Computed values

Q: What does HSE06-D3(BJ)//r²SCAN+rVV10 give for the reaction O-H* + Ru(tmm)(CO)3 → O-Ru(CO)3(tmm·H)* (Ru(tmm)(CO)3 = tricarbonyl(trimethylenemethane)ruthenium) at a full inhibitor layer of butylphosphonic acid (bound by BuPO3H2 + OH* → PC4H10O3* + H2O; 3.4 per nm²), less one molecule per cell, on amorphous TiO2 film surface with an areal OH density of 4.1/nm² (simulation cell cross-section 1.46 nm²) (remark: not checked against measurements; one patch of a glass that a learned potential made; the reference layer relaxed to a lower form)?
A: The reaction energy from the separated reactants to the adsorbed products is 1.33 eV.

Q: What does hybrid DFT (HSE06) give for substitutional Mg on the Hf site in the TiN(001)/m-HfO2(010)/TiN(001) MIM stack, O-rich by 3.7 per nm² (in m-HfO2, 3.2 Å from the outermost atomic plane of the electrode at interface 1, coordinated by 6 O, 9.4×10¹³ cm⁻²) (remark: one site in one model; a hybrid's energy for a metal is a doubtful reference; not checked against measurements)?
A: The formation energy at the electrode's Fermi level (against hcp Mg and hcp Hf) is 1.78 eV.

Task: estimate the r²SCAN+rVV10 result for trilayer MoS2–WS2–WS2 stacked AbA–CaC–AbA from the bottom up (stacking written from the bottom layer up, anion sites capitalized, lattice mismatch fully accommodated by strain) (remark: not checked against measurements).
Answer: interlayer electron transfer from layer 1 up to layer 2 -2.73 ×10¹² cm⁻² and interlayer electron transfer from layer 2 up to layer 3 1.72 ×10¹² cm⁻²

Task: estimate the BEEF-vdW on rev-vdW-DF2 geometries result for an ordered monolayer of the thiol C12H26S (R-SH → RS* + ½ H2, R = dodecyl) on pristine Ru(0001) (4.54 × 10¹⁴ molecules/cm², 2 per cell) (remark: not checked against measurements).
Answer: average reaction energy per adsorbate (uncoated surface and gas as reference, negative = favourable) -2.45 eV and substrate work function before coating 5.23 eV

Task: estimate the ωB97M-V with measured sublimation enthalpies result for the reaction 2/3 Al(CH3)3(g) + MoO2Cl2(g) → Mo(s) + 2/3 AlCl3(g) + 2 CO(g) + 3 H2(g) (remark: this method missed its lab check).
Answer: heat of reaction at 298 K (ΔH) 0.03 eV

Q: What does rev-vdW-DF2 on r²SCAN+rVV10 geometries give for one iridium atom on a suspended hexagonal BN single layer with one boron monovacancy (remark: the same calculation in r2SCAN+rVV10 missed its lab check)?
A: The depth of the deepest binding site below the free-atom energy (positive if bound) is 9.65 eV, the E_TS − E_free atom for penetration through the sheet is -7.52 eV, the energy relative to an adatom on the pristine sheet at its deepest site is -8.65 eV and the energy at the top of the pass-through path measured from the adatom state on the pristine monolayer is -6.53 eV.

Q: What does PBEsol on HSE06 geometries give for interstitial oxygen complexed with silicon-site phosphorus (O_i–P_Si) in 4H-carborundum (4H polytype, charge 0, spin 1/2, on the hexagonal site of Si, about Cs symmetry, nucleus: Si with 4 C at 1.88 to 1.90 Å, 2.71 Å from the atom with the most spin, mean of 2 alike) (remark: this charge is never the stable one; the isotropic part lacks core polarization)?
A: The ²⁹Si isotropic hyperfine coupling constant is -32.9 MHz and the axial spin-dipolar term b of the ²⁹Si A-tensor (A∥ = a_iso + 2b) is -0.94 MHz.

Q: What does r²SCAN+rVV10 give for cation-substituted wurtzite AlN with 12.5 Mg and 12.5 Zr atoms per 100 cation sites and all dopants in every other cation layer perpendicular to the c axis (variable-cell relaxation to zero stress, Al36Mg6Zr6N48 supercell)?
A: The average QTAIM atomic charge of Al is 2.49 e, the average QTAIM atomic charge of Mg is 1.69 e, the average QTAIM atomic charge of Zr is 2.29 e and the average QTAIM atomic charge of N is -2.37 e.

Q: What does PBEsol ΔSCF on r²SCAN+rVV10 geometries give for a surface Al atom (bonded to 6 Ru and 4 Al, and to Ru of the adsorbate; level with the adsorbate-free surface's top heavy atom; one of 2 alike) beside reacted Ru(EtCp)2 (split into C14H17Ru (on Al and Ru) and H (on Ru)) on bare RuAl(110) (coverage 1.00 per nm²) (remark: its lab check passed, but had no case like this; its calibration, in a metal, may not carry over; other products may be lower)?
A: The binding energy E_b of the aluminum 2p3/2 level with respect to the Fermi energy after calibration to one experimental line is 72.11 eV.

Task: estimate the r²SCAN+rVV10 result for an N atom (in CH5GaN; bonded to 2 H and Ga; accepting 2 H bonds from N, donating an H bond to N) of the adsorbed product of the step N-GaMe2* + NH3 → N-GaMe(NH2)* + CH4 (earlier: GaMe3 binds at N-H and loses Me as CH4) on β-Si3N4 (0001) with surface densities of 6.0 nm⁻² for NH2 and 6.0 nm⁻² for NH (adsorbed at an areal density of 0.67/nm²) (remark: the product may have lower forms).
Answer: smallest bond length d(N–H) 1.01 Å, longest N–H bond 1.02 Å, d(N–Ga) 1.88 Å, smallest hydrogen–acceptor separation in hydrogen bonds donated to this atom by nitrogen 1.99 Å, H···N distance of the donated hydrogen bond 1.95 Å and height z (z = 0 at the top heavy atom of the adsorbate-free surface) 0.8 Å

Q: What does PBEsol ΔSCF on HSE06 geometries give for an In atom (bonded to 4 O at 2.01 to 2.18 Å; 2.4 Å from the defect's centre; 1.5 Å into the amorphous InGaZnO4 from the interface) at an O vacancy with added F (charge +1; 2.6 Å into the amorphous InGaZnO4 from the interface) in a stack of amorphous InGaZnO4 with an amorphous HfO2 overlayer (remark: atoms' shifts narrowly missed their lab check; one small model of the interface; includes a wider rearrangement of the stack)?
A: The In 3d CLS vs. the same atom with the defect absent is 0.39 eV, the In 3d core-level shift in the initial-state approximation, with respect to the same atom in the absence of the defect is 0.38 eV and the final-state (screening) contribution to the In 3d binding energy shift relative to the same atom in the defect-free structure is 0.01 eV.

Task: estimate the RPA@PBEsol//r²SCAN+rVV10 result for (CH3)2AlCl adsorbed on unterminated Cu(100) (molecular adsorption, coverage 0.99 nm⁻²) (remark: not checked against measurements; counts from the monomer, though the vapour can be largely dimers).
Answer: E_ad (negative values indicate attraction to the surface) -0.86 eV

Task: estimate the ωB97X-D3(BJ) result for gaseous Ge(NH2)4 (name: tetraaminogermane).
Answer: vibrational zero-point energy 2.839 eV

Q: What does B2GP-PLYP-D3(BJ)//ωB97X-D3(BJ) give for the gas-phase DEA channel NSi2H6 + e⁻ → SiH3N + SiH3⁻ (parent molecule: disilylaminyl radical) (remark: not checked against measurements)?
A: The thermochemical threshold at 0 K is 2.79 eV.

Q: What does rev-vdW-DF2 give for the band of the Ge-H stretch of GeH bonded to Ge and two Si (2 modes per cell) at the reacting site before the step BH3(g) + H* → BH2* + H2(g) (at a surface Ge atom next to Ge) on Si(001)-(2×1):H surface (supercell cross-section 2.4 nm²)?
A: The intensity-weighted harmonic frequency ΣI_iω_i/ΣI_i is 1982 1/cm.

Task: estimate the r²SCAN ΔSCF on r²SCAN+rVV10 geometries result for a surface Al atom (bonded to 3 O, and to F of the adsorbate; 0.2 Å above the adsorbate-free surface's top heavy atom; one of 2 alike) beside intact adsorbed hexafluoroacetylacetone (enol) on bare α-Al2O3(0001) (coverage 0.73 per nm²) (remark: its lab check passed, but had no case like this; its calibration, in a metal, may not carry over; at best metastable, as a reacted form is lower; a bond of the surface opens).
Answer: aluminum 2p3/2 ionisation energy referred to the adsorbate-free surface's vacuum level after calibration against a single measured line 79.01 eV

Task: estimate the transition-state theory on optB88-vdW//r²SCAN+rVV10 result for (cyclopentadienyl)tris(dimethylamido)hafnium adsorbed on a full inhibitor layer of 1,3-dimethylimidazol-2-ylidene (bound by IMe → C5H7N2* + ½ H2; 3.4 per nm²), less one molecule per cell, on bare W(110) surface (1.48 nm² slab cell, gas phase at 10 Pa) (remark: not checked against measurements; its electronic state is in doubt; with estimated vibrations).
Answer: log10 of the equilibrium fractional coverage of the molecular (non-dissociated) precursor state at 250 °C, ignoring its reactions -4.9

Q: What does RPBE on rescaled rev-vdW-DF2 geometries give for Si-terminated CoSi2(111) with one Co atom 3.8 Å below the surface replaced by Ti (remark: the same calculation in rev-vdW-DF2 missed its lab check on pure metals; the thin clean slab is slightly more stable with its upper planes slid; metastable, as the impurity lies lower away from the site)?
A: The formation energy of substitutional Ti on the Co site, referenced to solid Ti and ferromagnetic solid Co is 1.53 eV.

Task: estimate the harmonic transition-state theory on RPBE//rev-vdW-DF2 result for the reaction Rh(cod)(Cp)* → Rh(cod)* + (Cp)* on Rh(111) precovered with 5.1 O per nm² (1.57 nm² cell, cod: 1,5-cyclooctadiene) (remark: any barrier to entering the layer is left out; the saddle is mainly another motion than the bond's breaking; may be too fast, as any rise to the separated fragments isn't counted).
Answer: log10 γ (reaction probability per gas-phase collision with the surface, no blocking by the layer, 300 °C) -13.9

Task: estimate the DFT (r2SCAN) result for an O atom (bonded to 1 In and 2 Zn; to 2 In and 2 Zn without the defect; 3.97 Å from the defect) at an O vacancy (charge +2; the missing O was bonded to 1 Ga and 3 Zn; nearest metals Zn at 2.1 Å, Zn at 2.1 Å, Ga at 2.1 Å, Zn at 2.3 Å and Ga at 3.1 Å) in amorphous InGaZnO4 (remark: such values missed their lab check; a learned potential made the glass).
Answer: ¹⁷O quadrupolar coupling constant C_Q 5.18 MHz and η_Q 0.42

Q: What does PBEsol on r²SCAN+rVV10 geometries give for a slab model of the tetragonal HfO2 (101) surface (P42/nmc, free-standing, 6 cation layers) (indexed to lattice parameters 3.6, 3.6 and 5.2 Å, clean slab, each 45 Å² surface cell containing 1 O vacancy and 2 Y on outermost-layer Hf sites) (remark: not checked against measurements; the doped film is only metastable)?
A: The dissolution energy of bixbyite Y2O3 with displaced host cations forming monoclinic HfO2 is -0.797 eV per Y and the dopant-induced shift in the vacuum-level step ΔE_vac (dopant side minus far side) is -0.14 eV.

Task: estimate the binary-encounter-Bethe (BEB) theory on Hartree-Fock orbitals with an ωB97M-V threshold result for gaseous SnH(NMe2) (name: (dimethylamido)hydridotin) (remark: not checked against measurements).
Answer: σ_ion (total, electron impact, 70 eV) 12.5 Å², σ_ion (total, electron impact, 100 eV) 11.9 Å², σ_ion (total, electron impact, 200 eV) 9.08 Å², σ_ion (total, electron impact, 500 eV) 5.18 Å² and σ_ion (total, electron impact, 1000 eV) 3.11 Å²

Task: estimate the harmonic transition-state theory on rev-vdW-DF2 result for the dissociation of TaNCl3* into TaNCl2* and Cl* on N-terminated ε-TaN(10-11) (remark: this method missed its lab check on barriers).
Answer: log10(k_1/s⁻¹), forward step, T = 200 °C 12.2, log10(k_1/s⁻¹), forward step, T = 300 °C 12.3, log10(k_1/s⁻¹), forward step, T = 400 °C 12.3 and log10 of the backward rate constant in site⁻¹ s⁻¹ at 300 °C and unit coverages 6.2

Task: estimate the LDA + Landauer transport result for the B20 CoSi(001) / 7 atomic planes of Ti-terminated rock-salt TiN(111) / B20 CoSi(001) junction (bottom/middle/top, surface cell ratio 5:12:5, ε_max = 2.4%, in-plane rotation of close-packed rows between adjacent crystals 7° (lower interface), 7° (upper interface)) (remark: the same calculation in r2SCAN missed its lab check on sharp joins of pure metals; an idealized interface; may not be converged; sensitive to the cell, as the crystal has few channels; its magnetic state is unsure).
Answer: specific resistance, ↑ spin channel only 98.2 fΩ m² and RA of the spin-down channel alone 98.2 fΩ m²